PET-MAD-S 1.6 (machine-learned potential) gives Ga3AlN3Sb (Cm) a bulk modulus K of 127 GPa. DFT-PBEsol predicts that AlSc2O (#194) has a lowest zone-center optical phonon frequency (negative if imaginary) of 91.20 cm^-1, a phonon-limited basal-plane resistivity at room temperature of 13.29 uOhm cm, a phonon-limited electrical resistivity ρc at room temperature of 58.00 uOhm cm, a λe-ph of 0.218 and an electron mean free path at room temperature of 10.30 nm.